{"formula": "cubic ruthenium silicide RuSi", "sg": "Pm3̄m", "case": "vacancy-assisted Sb migration, on the Si sublattice, in a pair with one Si vacancy", "xc": "optB86b-vdW on r²SCAN geometries", "remark": "not checked against measurements; activation energies built on it missed their lab check", "migration barrier in all three dimensions [eV]": 2.57, "maximum saddle-point energy of the dopant-moving jumps, with the lowest dopant–vacancy pair as zero [eV]": 2.57}
{"formula": "TaSi2", "sg": "P6222", "case": "Cd migration by the vacancy mechanism, on Si's site, paired with a vacancy of Si", "xc": "r²SCAN", "remark": "not checked against measurements; activation energies built on it missed their lab check", "Em in the (001) plane [eV]": 0.98, "upper-bound activation energy for migration in three dimensions [eV]": 1.08, "maximum saddle-point energy of the dopant-moving jumps, with the lowest dopant–vacancy pair as zero [eV]": 0.93}
{"formula": "cubic titanium carbide TiC", "sg": "Fm3̄m", "case": "vacancy-assisted Bi migration, on the C sublattice, in a pair with one C vacancy", "xc": "r²SCAN", "remark": "not checked against measurements; activation energies built on it missed their lab check", "migration barrier in all three dimensions [eV]": 3.18, "maximum saddle-point energy of the dopant-moving jumps, with the lowest dopant–vacancy pair as zero [eV]": 1.79}
{"formula": "TaB2", "sg": "P6/mmm", "case": "Zr migration by the vacancy mechanism, on Ta's site, paired with a vacancy of Ta", "xc": "RPBE on r²SCAN geometries", "remark": "not checked against measurements; activation energies built on it missed their lab check", "Em in the (001) plane [eV]": 6.08, "upper-bound activation energy for migration in three dimensions [eV]": 8.74, "maximum saddle-point energy of the dopant-moving jumps, with the lowest dopant–vacancy pair as zero [eV]": 6.08}
{"formula": "tetragonal tungsten silicide WSi₂", "sg": "I4/mmm", "case": "point defect V_W", "xc": "RPBE", "remark": "the same calculation in r2SCAN missed its lab check on diffusion in compounds", "migration barrier in the basal plane [eV]": 5.68, "migration energy along the c axis [eV]": 7.08}
{"formula": "tetragonal molybdenum silicide MoSi₂", "sg": "I4/mmm", "case": "vacancy-assisted vanadium migration, on the Mo sublattice, in a pair with one Mo vacancy", "xc": "RPBE on r²SCAN geometries", "remark": "not checked against measurements; an upper bound; activation energies built on it missed their lab check", "Em in the (001) plane [eV]": 5.82, "upper-bound activation energy for migration in three dimensions [eV]": 7.97, "maximum saddle-point energy of the dopant-moving jumps, with the lowest dopant–vacancy pair as zero [eV]": 5.24}
{"formula": "diffusion of the pair of substitutional Ta and a vacancy on Al sites along the coincidence interface of Al3Sc(111) with O-terminated α-quartz SiO2(0001)", "case": "matched at 3:4 surface cells, rotated by 30°, SiO2 strained by 1.7% and 1.7%", "xc": "RPBE", "remark": "the same calculation in r2SCAN missed its lab check; an idealized interface; a lower structure may exist", "Em along [101̄] [eV]": 3.25, "Em along [1̄21̄] [eV]": 3.25, "excess migration barrier over bulk for the easiest direction [eV]": 1.73, "migration barrier in the easiest direction minus the bulk's, plus the segregation energy [eV]": -0.55}
{"formula": "tetragonal titanium aluminum nitride TiAlN₂", "sg": "I4₁/amd", "case": "vacancy-assisted Be migration, alloy with ordered site occupancy, diffusing atom at a N lattice site, forming a pair with a missing N atom", "xc": "RPBE on r²SCAN geometries", "remark": "not checked against measurements; activation energies built on it missed their lab check", "Em along [010] [eV]": 1.96, "upper-bound activation energy for migration in three dimensions [eV]": 2.05, "maximum saddle-point energy of the dopant-moving jumps, with the lowest dopant–vacancy pair as zero [eV]": 1.23}
{"formula": "orthorhombic nickel silicide Ni₂Si", "sg": "Pnma", "case": "Liᵢ migration, c > a > b", "xc": "optB86b-vdW on r²SCAN geometries", "remark": "not checked against measurements", "Em along [010] [eV]": 0.61, "Em in the (100) plane [eV]": 0.83, "migration barrier in all three dimensions [eV]": 1.02, "dissolution energy of Li at the rate-limiting saddle point (reference: bulk lithium) [eV]": 3.18}
{"formula": "hexagonal La2O3", "sg": "P-3m1", "case": "Au migration by the interstitial mechanism, path: the lowest for long-range travel within one plane, charge +1", "xc": "HSE06", "remark": "not checked against measurements", "migration barrier [eV]": 0.43}
{"formula": "cubic AuAl₂ intermetallic", "sg": "Fm3̄m", "case": "vacancy-assisted Mg migration, on the Al sublattice, in a pair with one Al vacancy", "xc": "RPBE on r²SCAN geometries", "remark": "not checked against measurements; activation energies built on it missed their lab check", "migration barrier in all three dimensions [eV]": 0.95, "maximum saddle-point energy of the dopant-moving jumps, with the lowest dopant–vacancy pair as zero [eV]": 0.61}
{"formula": "Ti2AlN", "sg": "P63/mmc", "case": "Pt migration by the interstitial mechanism", "xc": "PBEsol on r²SCAN geometries", "remark": "not checked against measurements", "Em in the (001) plane [eV]": 0.29, "dissolution energy of Pt at the rate-limiting saddle point (reference: bulk platinum) [eV]": 0.65}
{"formula": "orthorhombic titanium silicide TiSi", "sg": "Pnma", "case": "vacancy-assisted Pt migration, replacing titanium, paired with a titanium vacancy, with b < c < a", "xc": "r²SCAN", "remark": "not checked against measurements; activation energies built on it missed their lab check", "Em along [010] [eV]": 3.31, "upper-bound activation energy for migration in three dimensions [eV]": 3.76, "maximum saddle-point energy of the dopant-moving jumps, with the lowest dopant–vacancy pair as zero [eV]": 1.28}
{"formula": "Ta4N3", "sg": "I4/mmm", "case": "Mg migration by the interstitial mechanism, vacancy-ordered rock-salt structure", "xc": "PBEsol on r²SCAN geometries", "remark": "not checked against measurements", "Em in the (001) plane [eV]": 2.66, "upper-bound activation energy for migration in three dimensions [eV]": 3.14, "dissolution energy of Mg at the rate-limiting saddle point (reference: bulk magnesium) [eV]": 10.49}
{"formula": "ScAl", "sg": "Pm-3m", "case": "Ge migration by the vacancy mechanism, on Al's site, paired with a vacancy of Al", "xc": "PBEsol on r²SCAN geometries", "remark": "not checked against measurements; the whole cell distorts, so it may depend on the cell's size; an upper bound; activation energies built on it missed their lab check", "migration barrier in all three dimensions [eV]": 2.65, "maximum saddle-point energy of the dopant-moving jumps, with the lowest dopant–vacancy pair as zero [eV]": 2.14}
{"formula": "diffusion of the pair of substitutional Cu and a vacancy on Ni sites along the (110) twin boundary in MnP-type NiSi", "xc": "r²SCAN", "remark": "not checked against measurements", "Em along [001] [eV]": 2.11, "Em along [11̄0] [eV]": 2.11, "excess migration barrier over bulk for the easiest direction [eV]": -0.38, "migration barrier in the easiest direction minus the bulk's, plus the segregation energy [eV]": -1.03}
{"formula": "cubic IrAl intermetallic", "sg": "Pm3̄m", "case": "vacancy-assisted Sb migration, on the Ir sublattice, in a pair with one Ir vacancy", "xc": "PBEsol on r²SCAN geometries", "remark": "not checked against measurements; an upper bound; activation energies built on it missed their lab check", "migration barrier in all three dimensions [eV]": 4.14, "maximum saddle-point energy of the dopant-moving jumps, with the lowest dopant–vacancy pair as zero [eV]": 1.15}
{"formula": "NbC", "sg": "Fm-3m", "case": "Sc migration by the vacancy mechanism, on Nb's site, paired with a vacancy of Nb", "xc": "r²SCAN", "remark": "not checked against measurements; activation energies built on it missed their lab check", "migration barrier in all three dimensions [eV]": 5.05, "maximum saddle-point energy of the dopant-moving jumps, with the lowest dopant–vacancy pair as zero [eV]": 4.38}
{"formula": "cubic PtAl₂ intermetallic", "sg": "Fm3̄m", "case": "vacancy-assisted Ca migration, on the Al sublattice, in a pair with one Al vacancy", "xc": "optB86b-vdW on r²SCAN geometries", "remark": "not checked against measurements; activation energies built on it missed their lab check", "migration barrier in all three dimensions [eV]": 1.07, "maximum saddle-point energy of the dopant-moving jumps, with the lowest dopant–vacancy pair as zero [eV]": 1.07}
{"formula": "hexagonal tantalum aluminum carbide Ta₂AlC", "sg": "P6₃/mmc", "case": "Siᵢ migration", "xc": "optB86b-vdW on r²SCAN geometries", "remark": "not checked against measurements", "Em in the (001) plane [eV]": 0.38, "upper-bound activation energy for migration in three dimensions [eV]": 7.14, "dissolution energy of Si at the rate-limiting saddle point (reference: bulk silicon) [eV]": 2.17}
{"formula": "cubic OsAl intermetallic", "sg": "Pm3̄m", "case": "vacancy-assisted Sn migration, on the Os sublattice, in a pair with one Os vacancy", "xc": "PBEsol on r²SCAN geometries", "remark": "not checked against measurements; an upper bound; activation energies built on it missed their lab check", "migration barrier in all three dimensions [eV]": 3.19, "maximum saddle-point energy of the dopant-moving jumps, with the lowest dopant–vacancy pair as zero [eV]": 1.57}
{"formula": "cubic RuTi intermetallic", "sg": "Pm3̄m", "case": "vacancy-assisted Si migration, on the Ru sublattice, in a pair with one Ru vacancy", "xc": "RPBE on r²SCAN geometries", "remark": "not checked against measurements; a structure wasn't relaxed in its final electronic state; an upper bound; activation energies built on it missed their lab check", "migration barrier in all three dimensions [eV]": 3.77, "maximum saddle-point energy of the dopant-moving jumps, with the lowest dopant–vacancy pair as zero [eV]": 2.16}
{"formula": "TaC", "sg": "Fm-3m", "case": "Mg migration by the interstitial mechanism", "xc": "RPBE on r²SCAN geometries", "remark": "not checked against measurements", "migration barrier in all three dimensions [eV]": 1.59, "dissolution energy of Mg at the rate-limiting saddle point (reference: bulk magnesium) [eV]": 11.32}
{"formula": "hexagonal niobium boride NbB₂", "sg": "P6/mmm", "case": "Reᵢ migration", "xc": "r²SCAN", "remark": "not checked against measurements; the ideal crystal is unstable in this method", "Em in the (001) plane [eV]": 3.19, "upper-bound activation energy for migration in three dimensions [eV]": 3.66, "dissolution energy of Re at the rate-limiting saddle point (reference: bulk rhenium) [eV]": 11.76, "true interstitial energy above the ground-state configuration on a host lattice site [eV]": 3.03, "diffusion barrier between interstitial sites, excluding paths that rest on a host atom's site [eV]": 0.24}